When Ge₃LaOs (No. 107) is calculated with r2SCAN meta-GGA, the formation energy from the elements is -0.56 eV atom⁻¹.
We ran HSE06 hybrid DFT on CdGeS₄Tl₂ (No. 121) and found that its formation energy from the elements is -0.50 eV atom⁻¹.
We ran HSE06+D3(BJ) on tungsten thiotetrachloride (No. 2) (under 0.5 GPa pressure) (remark: without LO-TO splitting) and found that its highest optical phonon frequency at Γ is 594 cm⁻¹.
We ran HSE06 hybrid DFT on AlIn₃Zn₂Zr₂ (No. 69) and found that its formation energy from the elements is -0.37 eV atom⁻¹.
When MgPt₂Ta (No. 123) is calculated with OFR2, the formation energy from the elements is -0.75 eV atom⁻¹.
When LaCoSi (P4/nmm) is calculated with SevenNet-0 (machine-learned potential), the cell volume per atom is 20.1 Å3/atom.
We ran DFT (PBEsol) on CdMgTe₄Zn₂ (No. 6) and found that its vt (polycrystal) is 1.810 km/s and its θD from elastic constants is 192.9 K.
When TiMo2Al (Ama2) is calculated with rev-vdW-DF2 (remark: doubtful: it includes the strain energy of another functional's geometry), the formation energy from the elements is -0.25 eV atom⁻¹.
We ran r2SCAN meta-GGA on PbGe4SiN8 (R3m) (remark: without LO-TO splitting) and found that its highest optical phonon frequency at Γ is 822 cm⁻¹.
When AgInSn₂ (No. 123) is calculated with DFT-LDA, the formation energy from the elements is 0.02 eV atom⁻¹.
When CoInTi₂ (No. 216) is calculated with r2SCAN meta-GGA (remark: doubtful), the cell volume per atom is 16.0 Å3/atom.
When GaPPt₅ (No. 123) (in the Pt₅SnP lattice) is calculated with WC, the electronic DOS in a window of about ±0.2 eV centered on the Fermi energy is 0.194 states/eV per atom.